DFT results

Ga2O3 in the amorphous phase, O atom (neighbours Ga at 1.82 Å (which has 4 O), Ga at 1.84 Å (5 O), Ga at 2.34 Å (4 O); 2.8 Å from the defect) at an O vacancy (charge 0; the missing O was bonded to 3 Ga; nearest metals Ga at 1.7 Å, Ga at 1.7 Å, Ga at 2.1 Å, Ga at 3.1 Å and Ga at 3.2 Å), broadening width 1 eV, energies corrected to reproduce the experimental peak in ZnO by LAK with a full core hole on r²SCAN geometries (remark: not checked against measurements; a learned potential made the glass) => O K-edge XANES peak height (absolute cross section, peak 1 of 3) 1.15 Mb, X-ray absorption cross-section σ at the 2nd of 3 O K-edge peaks 0.93 Mb, O K-edge XANES peak cross-section (peak 3 of 3) 0.61 Mb
amorphous In-Ga oxide (In:Ga = 2:1), O atom (of a hydroxyl; neighbours Ga at 1.91 Å (which has 5 O), In at 2.32 Å (6 O); H at 0.973 Å; 0.97 Å from the defect) at interstitial H (charge +1; as a hydroxyl; nearest metals Ga at 2.4 Å, In at 2.7 Å, Ga at 2.8 Å, Ga at 3.0 Å and In at 3.2 Å), 1 eV broadening, energy scale calibrated to ZnO's measured peak by r²SCAN with half a core hole (remark: not checked against measurements; a learned potential made the glass) => O K-edge XANES peak height (absolute cross section, peak 1 of 2) 1.30 Mb, X-ray absorption cross-section σ at the 2nd of 2 O K-edge peaks 0.64 Mb